Compound	System	Theory	Remark	Result
c-silicon	C in an interstitial position neighboring a substitutional B impurity (Cᵢ–B_Si), charge 0, spin 1/2, about C2v symmetry, nucleus: Si with 4 Si at 2.34 to 2.36 Å, 4.55 Å from the atom with the most spin, mean of 4 alike	HSE06	the isotropic part lacks core polarization	principal ²⁹Si hyperfine value (smallest in size) -2.29 MHz; principal ²⁹Si hyperfine value (middle in size) -2.57 MHz; principal ²⁹Si hyperfine value (largest in size) -5.73 MHz
α-cristobalite SiO₂(101) with a single-silanol density of 4.9 nm⁻²	gain peak (mostly the O-H stretch of hydrogen-bonded OH bonded to Si) in the infrared difference spectrum (after less before, reacting groups only, field normal to the surface, 20 cm-1 line width) of the step O-MoCl4* + H2O → O-MoCl3(OH)* + HCl (earlier: MoCl5 binds at O-H and loses Cl as HCl), 1.6 nm² cell	r2SCAN+rVV10	such values missed their lab check in r2SCAN+rVV10; the product may have lower forms	harmonic wavenumber 3653 cm-1
a-InGaZnO₄	Zn atom (neighbours O at 1.86, 1.98 and 2.05 Å; nearest metal Ga at 2.76 Å; 1.9 Å from the defect) at an O vacancy (charge +1; the missing O was bonded to 2 Ga and 1 Zn; nearest metals Ga at 1.7 Å, Zn at 1.9 Å, In at 2.8 Å, Ga at 2.8 Å and In at 3.4 Å)	LAK on r2SCAN geometries	a learned potential made the glass; this form is never the stable one in HSE06	net s spin on the atom (in its PAW sphere) 0.026 electrons; net p spin on the atom (in its PAW sphere) 0.043 electrons; net d spin on the atom (in its PAW sphere) 0.022 electrons
the reaction Ru(PhEt)(chd)* + O* → Ru(cyclo[CH2CHCHCHCHCH])(PhEt)* + OH* on Ru(10-15)	PhEt: ethylbenzene, chd: 1,3-cyclohexadiene	harmonic transition-state theory on optB88-vdW//rev-vdW-DF2	the same calculation in rev-vdW-DF2 missed its lab check on barriers; a bond is so stretched that an adsorbate may be little more than its pieces; the barrier may be far too high, as the path may not begin at the reactant's lowest pose	log10 of the forward rate constant in s⁻¹ (200 °C, per site at unit coverages) -2.8; log10 of the forward rate constant in s⁻¹ (300 °C, per site at unit coverages) -0.1; log10 of the forward rate constant in s⁻¹ (400 °C, per site at unit coverages) 1.9
bare monoclinic HfO2(001)	ordered monolayer of the phosphonic acid C10H6F17O3P (R-PO(OH)2 → RPO3H* + H*, R = 1H,1H,2H,2H-perfluorodecyl, H* on a surface anion)	BEEF-vdW on rev-vdW-DF2 geometries	this kind of calculation missed its lab check; at one density or more, includes a rearrangement of the surface; at one density or more, protons moved, so the layer isn't quite the equation's product; at one density or more, the reference surface relaxed to a lower form	packing density with the lowest energy per molecule (out of 1.9, 2.53 and 3.79) 1.90 molecules/nm²
pristine Cu(111)	C atom (in C4H13AlN; bonded to 3 H and N; one of 2 alike) of reacted AlH3(NEtMe2) (split into C4H13AlN (on Cu) and H (on Cu)), coverage 1.14 per nm²	PBEsol ΔSCF on r2SCAN+rVV10 geometries	not checked against measurements; other products may be lower; the hole is probably overscreened in this small cell	core-level C 1s binding-energy shift (relative to C bonded to 3 H and N in gaseous AlH3(NEtMe2), after adding the adsorbate-free surface's work function) -0.50 eV
aqueous cleavage of the Hf-O bond of Hf(OH)3-OTi(OH)3 (a cluster model of doped or mixed HfO2) by water	3 further explicit waters, in pure water, hydrolysis	PBE0-D3(BJ)/SMD//B3LYP-D4	this method missed its lab check; the change with temperature is unreliable; the metal has fewer neighbors than in many solids, so may react far more easily than its film; the metal may hold too few waters; ωB97M-V's barriers on metals are below measured ones; forms with a further bridge, which can be much lower, were left out	log10 of the Eyring rate per bond in s⁻¹ (80 °C, in pure water) 2.7; log10 of the Eyring rate per bond in s⁻¹ (160 °C, in pure water) 4.3
the reaction Mo(N(CH3)2)4(g) + 2 NH3(g) → Mo(s) + 2 CH3NCH2(g) + 4 CH3NH2(g)	-	r2SCAN+rVV10//rev-vdW-DF2	this method missed its lab check, putting depositions too far uphill	electronic reaction energy 1.34 eV; reaction free energy with each gas at 1 bar (200 °C) -1.18 eV; reaction free energy with each gas at 1 bar (300 °C) -1.68 eV; reaction free energy with each gas at 1 bar (400 °C) -2.18 eV
gas-phase reaction cyclo[C(CH2CH3)(SiH3)CHCHCHCH] → cyclo[C(CHCH3)CHCHCHCH] + SiH4	-	RPBE//PBE0-D3(BJ)	the same calculation in ωB97M-V missed its lab check on main-group barriers	activation enthalpy at 298 K (one step) 253.8 kJ/mol
amorphous In-Zn oxide (In:Zn = 1:2)	O atom (bonded to 2 In and 2 Zn at 2.01 to 2.13 Å), defect-free, quenched sample 1	r²SCAN	such values missed their lab check; a learned potential made the glass	quadrupole coupling C_Q of ¹⁷O -3.50 MHz; field-gradient asymmetry η 0.62
fluorinated α-Al₂O₃(0001), θ(F) = 15.3 nm⁻²	reaction Al* + 3 F* + 3 H(Me2amd)(g) → Al vacancy + Al(Me2amd)3(g) + 3 HF(g) (Me2amd = N,N'-dimethylacetamidinate) at a top Al atom (originally bonded to 3 O and 3 F), 1.37 nm² cell	r2SCAN+rVV10	this method missed its lab check on which materials etch	overall reaction energy per atom removed 5.79 eV
KNbO₃(001) thin-film capacitor (polar tetragonal P4mm phase) with TiC(001) electrodes at zero bias (short circuit)	16 cation planes thick, ending in NbO2 below and KO above, rock-salt TiC strained to fit the film, abrupt single-domain model, polarized toward the top interface	r2SCAN+rVV10	not checked against measurements	mean out-of-plane polar cation-anion offset in the bulk 0.14 Å